Simulation summary

formula & symmetry & system & method & remark & result \\
\hline
hP12-tungsten diboride & P6$_3$/mmc & -1.6% biaxial strain in the (10-10) plane & PET-OMat-S (machine-learned potential) & - & energy relative to the unstrained structure 11.34 meV/atom; direction-averaged in-plane stress σ$_{ip}$ (positive for tension) -12.49 GPa \\
ScTaO2 & Pnnm & +1% biaxial strain in the (100) plane & MACE-MPA-0 (machine-learned potential) & doubtful: it relaxed to a cell whose proportions differ from the given one's by over 8% & energy relative to the unstrained structure 2.557 meV/atom; direction-averaged in-plane stress σ$_{ip}$ (positive for tension) 3.493 GPa \\
trigonal ordered MoS$_{0.25}$Se$_{1.25}$Te$_{0.5}$ & P3m1 & +1.6% biaxial strain in the (0001) plane, other dimensions held & PBE+D3(BJ) & - & energy relative to the unstrained structure 6.325 meV/atom; direction-averaged in-plane stress σ$_{ip}$ (positive for tension) 3.232 GPa \\
rhombohedral ordered Sn$_{0.5}$Ge$_{0.5}$Se$_{0.5}$Te$_{0.5}$ & R3m & -1% biaxial strain in the (11-20) plane & DFT-PBE & - & energy relative to the unstrained structure 1.410 meV/atom; direction-averaged in-plane stress σ$_{ip}$ (positive for tension) -0.736 GPa \\
zirconium disulfide & - & two-dimensional crystal, +2% biaxial strain in its plane & DFT (LDA) & - & energy relative to the unstrained structure 8.868 meV/atom; average in-plane stress (tensile positive) 1.814 N/m \\
rhombohedral ordered In$_{1.5}$Al$_{0.5}$O$_3$ & R3 & +1.5% biaxial strain in the (11-20) plane & MACE-MPA-0 (machine-learned potential) & - & energy relative to the unstrained structure 4.309 meV/atom; direction-averaged in-plane stress σ$_{ip}$ (positive for tension) 3.769 GPa \\
tetragonal AlNaTe$_2$ & I4/mcm & +3% uniaxial strain along [100] & PET-OMAD-S (machine-learned potential) & - & energy relative to the unstrained structure 0.527 meV/atom; uniaxial stress (tension positive) 0.191 GPa \\
InGa5As6 & P3m1 & -1% uniaxial strain along [0001] & DFT-r2SCAN & - & energy relative to the unstrained structure 1.113 meV/atom; uniaxial stress (tension positive) -1.506 GPa \\
trigonal Mg$_6$S$_4$SeTe & P3 & -3.6% biaxial strain in the (0001) plane, other dimensions held & DFT-PBEsol & - & energy relative to the unstrained structure 25.72 meV/atom; direction-averaged in-plane stress σ$_{ip}$ (positive for tension) -4.960 GPa \\
tetragonal ordered Hf$_{0.75}$Ti$_{0.25}$N & I4/mmm & +2.4% biaxial strain in the (001) plane & DFT-PBE & doubtful & energy relative to the unstrained structure 23.30 meV/atom \\
TaWMo2Se8 & Cm & +1.5% uniaxial strain along [010] & r2SCAN+rVV10 & - & energy relative to the unstrained structure 2.323 meV/atom; uniaxial stress (tension positive) 2.411 GPa \\
tetragonal C$_2$Ca$_3$Cd$_2$Hf$_3$ & P$\bar{4}$m2 & +3% biaxial strain in the (001) plane, other dimensions held & DFT-r2SCAN & doubtful & energy relative to the unstrained structure 21.78 meV/atom \\
monoclinic As$_3$Cd$_2$I & C2/c & +4.5% biaxial strain in the (001) plane & PET-OMat-S (machine-learned potential) & - & energy relative to the unstrained structure 22.52 meV/atom; direction-averaged in-plane stress σ$_{ip}$ (positive for tension) 2.571 GPa \\
Hf3Ti5Si8 & Pm & +1% biaxial strain in the (001) plane & PET-MAD-S 1.6 (machine-learned potential) & - & energy relative to the unstrained structure 2.890 meV/atom; direction-averaged in-plane stress σ$_{ip}$ (positive for tension) 2.920 GPa \\
TiSi2O6 & C2 & -0.75% biaxial strain in the (001) plane & MACE-MPA-0+D3(BJ) (machine-learned potential) & - & energy relative to the unstrained structure 0.347 meV/atom; direction-averaged in-plane stress σ$_{ip}$ (positive for tension) -0.503 GPa \\
orthorhombic Fe$_5$Ni & Cmmm & +1.5% biaxial strain in the (001) plane & PET-OMat-S (machine-learned potential) & - & energy relative to the unstrained structure 4.553 meV/atom; direction-averaged in-plane stress σ$_{ip}$ (positive for tension) 4.094 GPa \\
rhombohedral AlAsBN & R3m & -2.25% biaxial strain in the (10-10) plane & DFT (LDA) & - & energy relative to the unstrained structure 15.21 meV/atom; direction-averaged in-plane stress σ$_{ip}$ (positive for tension) -9.222 GPa \\
rhombohedral ClHNa$_2$ & R$\bar{3}$m & -0.8% biaxial strain in the (0001) plane & DFT-r2SCAN & - & energy relative to the unstrained structure 0.805 meV/atom; direction-averaged in-plane stress σ$_{ip}$ (positive for tension) -0.446 GPa \\
triclinic Al$_2$InSb$_3$ & P1 & +3% uniaxial strain along [001] & PET-OMAD-S (machine-learned potential) & - & energy relative to the unstrained structure 5.545 meV/atom; uniaxial stress (tension positive) 1.935 GPa \\
rhombohedral CSi$_6$ & R3m & -2.25% uniaxial strain along [11-20], other dimensions held & PET-OMat-S (machine-learned potential) & - & energy relative to the unstrained structure 4.760 meV/atom; uniaxial stress (tension positive) -3.883 GPa \\
orthorhombic strontium stannate & Imma & -3% biaxial strain in the (001) plane & PET-OMat-S (machine-learned potential) & - & energy relative to the unstrained structure 21.11 meV/atom; direction-averaged in-plane stress σ$_{ip}$ (positive for tension) -8.615 GPa \\
monoclinic LaLuO$_8$Ta$_2$ & C2 & -1% biaxial strain in the (001) plane & DFT-PBE & - & energy relative to the unstrained structure 1.827 meV/atom; direction-averaged in-plane stress σ$_{ip}$ (positive for tension) -2.068 GPa \\
tetragonal ordered Cd$_{0.2}$Zn$_{0.8}$S & I$\bar{4}$m2 & +1% biaxial strain in the (110) plane & PET-MAD-S 1.6 (machine-learned potential) & - & energy relative to the unstrained structure 1.208 meV/atom; direction-averaged in-plane stress σ$_{ip}$ (positive for tension) 0.849 GPa \\
HfZrSiGeO8 & I-4m2 & -3% uniaxial strain along [110] & PET-OMat-S (machine-learned potential) & - & energy relative to the unstrained structure 4.577 meV/atom; uniaxial stress (tension positive) -4.182 GPa \\
cubic AsTe & Fm$\bar{3}$m & +2.4% uniaxial strain along [111], other dimensions held & PBE+D3 & - & energy relative to the unstrained structure 3.776 meV/atom; uniaxial stress (tension positive) 2.052 GPa \\
orthorhombic Al$_4$NiTi & Amm2 & +1.5% shear strain between [100] and [001] & MEAM (force field) & - & energy relative to the unstrained structure 0.664 meV/atom; τ 0.944 GPa \\
AgI & Fm-3m & +0.8% biaxial strain in the (001) plane & GFN1-xTB (tight binding) & - & energy relative to the unstrained structure 1.189 meV/atom; direction-averaged in-plane stress σ$_{ip}$ (positive for tension) 0.793 GPa \\
Mo2SeTe3 & - & sheet, -0.5% uniaxial strain in its plane, at right angles to a shortest lattice vector & DFT-PBEsol & - & energy relative to the unstrained structure 0.315 meV/atom; in-plane uniaxial stress (+ tensile, − compressive) -0.478 N/m \\
orthorhombic AlAs$_3$Ga$_2$ & Imm2 & -0.8% uniaxial strain along [010] & DFT-PBEsol & - & energy relative to the unstrained structure 0.484 meV/atom; uniaxial stress (tension positive) -0.855 GPa \\
orthorhombic Ge$_3$NiPt$_5$Si & Amm2 & +2.25% shear strain between [010] and [100] & MACE-MPA-0 (machine-learned potential) & - & energy relative to the unstrained structure 1.150 meV/atom; τ 1.047 GPa \\
orthorhombic ordered Hf$_{0.5}$Ti$_{0.5}$B & Pmc2$_1$ & -1% uniaxial strain along [100] & PET-MAD-S 1.6 (machine-learned potential) & - & energy relative to the unstrained structure 1.568 meV/atom; uniaxial stress (tension positive) -4.237 GPa \\
ferroelectric sodium nitrite & - & +2% uniaxial strain along [010], other dimensions held & PBE+D3 & - & energy relative to the unstrained structure 0.809 meV/atom; uniaxial stress (tension positive) 1.278 GPa \\